Computed values

Formula & Symmetry & Case & Method & Remark & Result \\
\hline
tetragonal PdIrSc2 & P4/mmm, no. 123 & - & r2SCAN & - & electric field gradient V_zz at Ir 5.32 ×10²¹ V/m²; EFG asymmetry (Ir) 0.00 \\
monoclinic Ta2FeS6 & Cm, no. 8 & - & HSE06 + SOC & - & Seebeck coefficient at zero doping and 900 K with 1/τ(E) ∝ DOS(E) 163 μV K⁻¹ \\
hexagonal Pd2YBa3O9 & P63/mmc, no. 194 & - & HSE06 & - & calculated bandgap 0.2 eV \\
Hf3O3N2 & Cmcm & C on O's site, site 4c at 0 0.75 0.25, in the growth that favours it most & r2SCAN with HSE06 band edges & further charges may be stable & formation energy with the Fermi level at midgap 2.70 eV \\
monoclinic Tb3ONSe2 & C2/m, no. 12 & Se antisite on the O site, at the allowed chemical potentials that minimize its formation energy & r2SCAN with HSE06 band edges & - & energy of formation for net charge +2 with the electron chemical potential at the VBM -0.19 eV; energy of formation for net charge 0 with the electron chemical potential at the VBM 2.05 eV \\
rhombohedral Cr3Se8 & R-3, no. 148 & - & r2SCAN + SOC & - & orbital magnetic moment of chromium with spins along c -0.008 μ_B; orbital magnetic moment of chromium with spins along the a axis -0.003 μ_B \\
Eu5Zr3S12 & P-62m & - & r2SCAN+U & - & magnetic ordering (Curie) temperature 38 K; mean-field ordering temperature 55 K; θ_CW 54 K; energy span of the magnon dispersion 8.0 meV \\
trigonal ZnS & P3m1, no. 156 & mobile electrons & HSE06 + SOC & - & peak relaxation-time-normalized power factor at 300 K 1.5 ×10¹⁰ W/(m K² s); peak relaxation-time-normalized power factor at 600 K 4.5 ×10¹⁰ W/(m K² s); peak relaxation-time-normalized power factor at 900 K 8.0 ×10¹⁰ W/(m K² s) \\
tetragonal Cu2SrBaS2F2 & P4mm, no. 99 & - & r2SCAN + SOC & - & undoped electrical conductivity over relaxation time along the a axis at 900 K 6.4e-05 ×10¹⁸ per Ω m s; conductivity-to-relaxation-time ratio (undoped, c direction, 900 K) 5.4e-06 ×10¹⁸ per Ω m s \\
tetragonal In2Cu2PdIrTi2 & P-4m2, no. 115 & - & r2SCAN & - & electric field gradient V_zz at Ir -0.33 ×10²¹ V/m²; EFG asymmetry (Ir) 0.00 \\
orthorhombic AlCuLa2S5 & Cmc21, no. 36 & - & r2SCAN + SOC & - & σ/τ (undoped, 600 K) 9.8e-06 ×10¹⁸ per Ω m s \\
Ba5Bi2O10 & Cc & electrons & r2SCAN + SOC & - & peak relaxation-time-normalized power factor at 300 K 3.0 ×10¹⁰ W/(m K² s); peak relaxation-time-normalized power factor at 600 K 6.2 ×10¹⁰ W/(m K² s); peak relaxation-time-normalized power factor at 900 K 7.7 ×10¹⁰ W/(m K² s) \\
triclinic Ga2ZnTeSe3 & P1, no. 1 & - & r2SCAN+rVV10 & - & rms displacement u_rms of Te along [100] at T = 298 K 0.099 Å; u_rms(Te) along b at 298 K 0.100 Å; 298 K rms displacement ⟨u_c²⟩^(1/2) of tellurium atoms 0.104 Å; rms displacement u_rms of Se along [100] at T = 298 K 0.102 Å; u_rms(Se) along b at 298 K 0.102 Å; 298 K rms displacement ⟨u_c²⟩^(1/2) of selenium atoms 0.097 Å \\
tetragonal Fe7Cr & I4/mmm, no. 139 & - & r2SCAN + SOC & - & MCA constant -0.18 MJ/m³; magnetic anisotropy energy (MAE) -0.013 meV per magnetic atom \\
monoclinic PdIr4La8 & C2/m, no. 12 & - & r2SCAN & - & electric field gradient V_zz at Pd 2.84 ×10²¹ V/m²; EFG asymmetry (Pd) 0.51; absolute value of the nuclear quadrupole coupling constant of palladium 45.3 MHz; max. NQR freq. (Pd) 13.0 MHz \\
monoclinic Nb2Ca4O9 & P21/c, no. 14 & Cl atom occupying an O lattice site, lattice site 4e (0.17, 0.17, 0.55), growth environment where the defect forms most readily & r2SCAN with HSE06 band edges & further charges may be stable & formation energy with the Fermi level at midgap 0.13 eV \\
trigonal Mn2NaRb3Br9 & P-3m1, no. 164 & - & r2SCAN & - & magnetic ordering (Curie) temperature 239 K; spin stiffness D 146 meV Å²; exchange stiffness A 1.1 pJ/m \\
monoclinic Au2Na3KAs2 & Pm, no. 6 & - & r2SCAN shifted to the HSE06 gap & - & calculated onset–gap separation (E_onset − E_gap) 0.35 eV; coefficient of direct absorption for 589 nm light 22 per μm \\
RhIr2Ga8 & C2/m & - & r2SCAN & - & electric field gradient V_zz at Ir 16.1 ×10²¹ V/m²; EFG asymmetry (Ir) 0.53; absolute value of the nuclear quadrupole coupling constant of iridium 317 MHz; max. NQR freq. (Ir) 166 MHz \\
CsCr(SeO4)2 & P-3 & - & r2SCAN + SOC & - & MCA constant 0.025 MJ/m³ \\
K3CmO3 & Imma & - & r2SCAN shifted to the HSE06 gap & - & lowest photon energy with direct absorption coefficient α_dir ≥ 10 μm⁻¹ 4.38 eV \\
cubic AlPt2Mg3 & Fd-3m, no. 227 & - & r2SCAN & - & electric field gradient V_zz at Pt -11.6 ×10²¹ V/m²; EFG asymmetry (Pt) 0.00 \\
hexagonal MoW3Te8 & P-6m2, no. 187 & - & r2SCAN + SOC & The undoped crystal's own electrons and holes change the coefficient by 10 μV/K or more up to 10¹⁸ per cm³ at 600 K and up to 10¹⁹ at 900 K, and the second set's often at heavier doping and lower temperature too. Those values hang on the gap, and on giving electrons and holes the same relaxation time. r2SCAN usually makes a gap too narrow & undoped a-axis Seebeck coefficient at 900 K 9 μV K⁻¹ \\
monoclinic AuCoLa4 & C2/c, no. 15 & Mössbauer hyperfine parameters of 197Au & r2SCAN & - & quadrupole splitting ΔE_Q of Au 0.52 mm/s; electric field gradient V_zz at Au 4.39 ×10²¹ V/m²; EFG asymmetry (Au) 0.84 \\
monoclinic As2Se2S & C2/m, no. 12 & - & r2SCAN+rVV10 & - & vibrational free energy at 200 K 0.0 meV atom⁻¹ \\
tetragonal IrNi6Cr & I4/mmm, no. 139 & Mössbauer hyperfine parameters of 193Ir & r2SCAN & - & quadrupole splitting ΔE_Q of Ir -1.82 mm/s; electric field gradient V_zz at Ir -11.8 ×10²¹ V/m²; EFG asymmetry (Ir) 0.00 \\
triclinic AuAg6Sb & P-1, no. 2 & - & r2SCAN & - & electric field gradient V_zz at Au 14.4 ×10²¹ V/m²; EFG asymmetry (Au) 0.04; absolute value of the nuclear quadrupole coupling constant of gold 191 MHz; max. NQR freq. (Au) 95.3 MHz \\
monoclinic MnBi2TeO8 & C2/m, no. 12 & - & r2SCAN+U & - & Bi 6s partial density of states at the Fermi level per eV per Bi atom 0.17; Bi 6p partial density of states at the Fermi level per eV per Bi atom 0.014; Mn 3d partial density of states at the Fermi level per eV per Mn atom 0.053; Te 5s partial density of states at the Fermi level per eV per Te atom 0.002; Te 5p partial density of states at the Fermi level per eV per Te atom 0.013; O 2p partial density of states at the Fermi level per eV per O atom 0.13 \\
CdAl4Sb4S & R3m & S vacancy & DD-RSH-CAM & - & charge-state transition level (2+/0) referenced to the VBM 0.15 eV; charge-state transition level (2+/0) under the CBM 1.30 eV \\
tetragonal NiMnCaGe2 & I-4m2, no. 119 & - & r2SCAN + SOC & - & orbital magnetic moment of manganese with spins along [1 0 −0.95] 0.011 μ_B; orbital magnetic moment of nickel with spins along [1 0 −0.95] 0.013 μ_B; orbital magnetic moment of germanium with spins along [1 0 −0.95] 0.003 μ_B; orbital magnetic moment of manganese with spins along [1 0 0.15] 0.015 μ_B; orbital magnetic moment of nickel with spins along [1 0 0.15] -0.009 μ_B; orbital magnetic moment of germanium with spins along [1 0 0.15] 0.000 μ_B \\
monoclinic CaGeTe2 & Pm, no. 6 & - & r2SCAN+rVV10 and r2SCAN & - & m_pol (holes) 0.69 m₀ \\
IrS2 & Pnma & electrons & r2SCAN + SOC & The undoped crystal's own electrons and holes change the coefficient by 10 μV/K or more up to 10¹⁹ per cm³ at 600 K and up to 10²⁰ at 900 K, and the second set's often at heavier doping and lower temperature too. Those values, of which some even have their sign reversed, hang on the gap, and on giving electrons and holes the same relaxation time. r2SCAN usually makes a gap too narrow. HSE06 gives these bands a gap of 1.11 eV & max. power factor/τ (Seebeck magnitude ≥ 100 μV/K, T = 300 K) 9.2 ×10¹⁰ W/(m K² s) \\